DFT results

* AgCd3PS6 [Cc], neutral Li interstitial, 44-atom cell: WC computed largest energy gap near the Fermi level 1.323 eV, computed occupied-unoccupied gap 0.000 eV
* Ga3AlP2Sb2 [P3m1], (11-20) surface, 10.2 Å film: r2SCAN meta-GGA IP 5.03 eV